Simulation summary

PBEsol+DMFT predicts that CoCu (R-3m) (at 10 GPa) has a largest local d moment surviving at long times in the paramagnet of 0.906 μB, an instantaneous d-shell moment (maximum over sites) of 1.613 μB and a mass enhancement m*/m of 2.591.
r2SCAN+rVV10 predicts that ordered Sn₀.₅Ge₀.₅Se (Pm, No. 6) has a lattice parameter along the a axis of 9.100 angstrom, a lattice constant b of 3.970 angstrom, a unit-cell parameter c of 11.31 angstrom, a ρ_calc of 5.679 g/cc, an average nearest-neighbor distance ⟨dNN⟩ of 2.629 angstrom and a lattice angle β of the conventional cell of 90.25 °.
DFT (PBEsol) gives MnAs₂O₆ (P3̄1m, No. 162) (magnetic ordering: 120° spiral) a highest spin magnetic moment among all atomic sites of 4.477 μB and an energy relative to the ferromagnetically initialized state of -15.25 meV per Mn atom.
r2SCAN-L gives LaO₂ (Fm3̄m, No. 225) a calculated E_gap of 0.00 eV.
PET-OMat-S (machine-learned potential) predicts that FePt₂Ni₄ (C2/m, No. 12) has a cell volume per atom of 12.3 A^3/atom.
MACE-MPA-0 (machine-learned potential) predicts that FeCo₂Al₃ (P4/mmm, No. 123) has a cell volume per atom of 11.6 A^3/atom.
r2SCAN50 gives ordered In₀.₆Al₀.₄P₀.₂Sb₀.₈ (C2, No. 5) a calculated min. direct gap of 3.122 eV.
DFT (PBEsol) gives ZrNb3Si2 (Fmm2) (+2% biaxial strain in the (010) plane, other dimensions held) a N(E) within ~0.2 eV of EF of 0.691 states/eV per atom, a strain energy Es of 16.61 meV/atom and a ⟨σ∥⟩ (tension positive) of 7.903 GPa.
evGW0@r2SCAN gives HfGeO₄ (hafnium germanate) (C2/m, No. 12) a calculated min. direct gap of 6.432 eV and an optical transition energy (median) of 12.35 eV.
DFT (r2SCAN) predicts that Rb4SiO4 (P-1) has a calculated E_gap of 3.24 eV.
DFT (PBEsol) gives Cd₂SiO₄ (cadmium orthosilicate) (I4/mmm, No. 139) a calculated min. direct gap of 1.907 eV.
SevenNet-l3i5 (machine-learned potential) gives Fe₆CoNi₃ (P4mm, No. 99) (remark: without LO-TO splitting) a highest phonon wavenumber at q = 0 (without LO–TO splitting) of 296 1/cm.
PBEsol+DMFT predicts that TiCrIrZn (F-43m) (-3% uniaxial strain along [001]) has a calculated E_gap of 0.00 eV.
v2-sregTM predicts that Co₂Pd₂Ni₃ (C2/m, No. 12) has a calculated E_gap of 0.00 eV.
DFT (r2SCAN) gives Sr₂ZrRuO₆ (Fm3̄m, No. 225) a N(E) within ~0.2 eV of EF of 0.250 states/eV per atom, a spin polarisation near the Fermi level of -100 % and a highest spin magnetic moment among all atomic sites of 1.265 μB.
DFT (PBEsol) gives Fe7Co9 (I4/mmm) (remark: doubtful) a magnetic moment per atom of 0.55 μB/atom.
DFT (r2SCAN) predicts that Pd₂Ni (P3̄m1, No. 164) has a 589 nm reflectivity of 67.70 %, a refractive index n (λ = 589 nm) of 2.570, an optical extinction coefficient at a wavelength of 589 nm of 4.368, a refractive index n (λ = 193 nm) of 0.910 and an optical extinction coefficient at a wavelength of 193 nm of 1.636.
DFT (PBEsol) gives V₂PdCu (P4/mmm, No. 123) a cell volume per atom of 12.9 A^3/atom.
TM predicts that Pd₃Zn (Cmmm, No. 65) has a calculated E_gap of 0.00 eV.
rVV10 gives C₄H₁₂F₄O₂Se₂Sn₂ (P1̄, No. 2) (uniaxially strained by -1.2% along [100]) a cell volume per atom of 11.9 A^3/atom.
MACE-MPA-0 (machine-learned potential) gives Sr₂Ni₄GeP₃ (Amm2, No. 38) a lowest zone-centre optic mode frequency (negative when imaginary) of 89.41 1/cm.
DFT (r2SCAN) predicts that NbV₄Rh (F4̄3m, No. 216) (uniaxially strained by +1.5% along [001]) has a cell volume per atom of 14.3 A^3/atom.
hybrid DFT (HSE06) gives KAlSiO4 (I-4) (-1% biaxial strain in the (001) plane) a photon energy at which the absorption coefficient reaches 10 μm⁻¹ of 8.473 eV, a 589 nm reflectivity of 3.684 %, a refractive index n (λ = 589 nm) of 1.475, an optical extinction coefficient at a wavelength of 589 nm of 0.000, a refractive index n (λ = 193 nm) of 1.582 and an optical extinction coefficient at a wavelength of 193 nm of 0.000. Experimentally, unstrained KAlSiO4 (kaliophilite) has a refractive index of 1.532 (at 589 nm, single tabulated index).
hybrid DFT (HSE06) predicts that FeSeO (P21/c) (at 10 GPa) has a calculated E_gap of 2.95 eV.